{"formula": "TiN(111) capped by 1 ML O in the next-layer N positions, with one in three O bearing H", "case": "reaction O-H* + MoO2Cl2 → O-MoOCl2(OH)*, lateral cell area 0.93 nm², under 10 Pa of gas", "xc": "transition-state theory on optB88-vdW//r²SCAN+rVV10", "remark": "r2SCAN+rVV10 missed its lab check on sticking probabilities; crowded by its periodic images; the adsorbed molecule is an ion; the product can fall back, so it assumes a further step that takes 1 s", "log10(r_net / s⁻¹) per site at 150 °C, competing reactions neglected": 0.4, "log10(r_net / s⁻¹) per site at 250 °C, competing reactions neglected": -1.9, "log10(r_net / s⁻¹) per site at 350 °C, competing reactions neglected": -3.8, "log10(r_net / s⁻¹) per site at 450 °C, competing reactions neglected": -5.1}
{"formula": "model native oxide of W: a-WO3, 4.1 OH nm⁻²", "case": "reaction hexyne → C6H9* + H* (by C-H scission; hexyne = 3-hexyne), lateral cell area 1.46 nm², under 10 Pa of gas", "xc": "transition-state theory on HSE06-D3(BJ)//r²SCAN+rVV10", "remark": "r2SCAN+rVV10 missed its lab check on sticking probabilities; a by-product's leaving isn't counted; a lower path may exist; a spin crossing wasn't calculated; its electronic state is in doubt; one patch of a glass that a learned potential made; the product can fall back, so it assumes a further step that takes 1 s; with estimated vibrations", "log10(r_net / s⁻¹) per site at 150 °C, competing reactions neglected": -19.8, "log10(r_net / s⁻¹) per site at 250 °C, competing reactions neglected": -18.8, "log10(r_net / s⁻¹) per site at 350 °C, competing reactions neglected": -18.2, "log10(r_net / s⁻¹) per site at 450 °C, competing reactions neglected": -17.7}
{"formula": "amorphous Si2N2O surface model with NH2, OH and NH groups at respective areal densities of 1.7, 3.4 and 3.4 nm⁻²", "case": "reaction O-H* + SiH4 → O-SiH3* + H2, lateral cell area 1.18 nm², under 10 Pa of gas", "xc": "transition-state theory on optB88-vdW//r²SCAN+rVV10", "remark": "r2SCAN+rVV10 missed its lab check on sticking probabilities; its edge-sharing tetrahedra may be unusually reactive; one patch of a glass that a learned potential made; the slab has a lower form", "log10(r_net / s⁻¹) per site at 150 °C, competing reactions neglected": -10.7, "log10(r_net / s⁻¹) per site at 250 °C, competing reactions neglected": -8.3, "log10(r_net / s⁻¹) per site at 350 °C, competing reactions neglected": -6.7, "log10(r_net / s⁻¹) per site at 450 °C, competing reactions neglected": -5.5}
{"formula": "amorphous SiO2 surface with an OH density of 4.1 nm⁻²", "case": "reaction O-H* + Ru(cymene)(chd) → O-Ru(chd)(cymene·H)* (Ru(cymene)(chd) = (1,3-cyclohexadiene)(p-cymene)ruthenium) at a full inhibitor layer of acetic acid (bound by AcOH + OH* → C2H3O2* + H2O; 3.4 per nm²), lateral cell area 1.45 nm², under 10 Pa of gas", "xc": "transition-state theory on HSE06-D3(BJ)//r²SCAN+rVV10", "remark": "not checked against measurements; an unconfirmed saddle; one patch of a glass that a learned potential made; the product can fall back, so it assumes a further step that takes 1 s; the slab has a lower form; with estimated vibrations", "log10(r_net / s⁻¹) per site at 150 °C, competing reactions neglected": -34.8, "log10(r_net / s⁻¹) per site at 250 °C, competing reactions neglected": -31.3, "log10(r_net / s⁻¹) per site at 350 °C, competing reactions neglected": -28.8}